Calculated properties

Q: What does rev-vdW-DF2 with spin-orbit coupling give for a van der Waals stack of 3 WSe2 monolayers in an AbA–CaC–AbA arrangement (site letters run upward through the stack, cations lowercase and anions uppercase) (remark: not checked against measurements)?
A: The VBM at K relative to the vacuum level above is -5.076 eV, the layer 1 character of the valence-band maximum (bottom layer = 1) is 49 %, the layer 2 character of the valence-band maximum (bottom layer = 1) is 1 %, the layer 3 character of the valence-band maximum (bottom layer = 1) is 49 %, the EC − E_vac,top at 0.56 of the Γ→K path is -4.096 eV and the projected weight of the lowest-energy conduction band state on layer 1 from the bottom is 22 %.